Simulation summary

## Cl-covered monoclinic HfO₂(-111), 9.2 Cl atoms/nm², reaction Hf* + Cl* + Hhfac(g) → Hf(hfac)* + HCl(g) at a top Hf atom (originally bonded to 4 O and 3 Cl), 1.31 nm² supercell
r2SCAN+rVV10 results
remark: not checked against measurements; includes the strain of a crowded layer; may include a rearrangement of the surface
ΔE of ligand uptake: -0.83 eV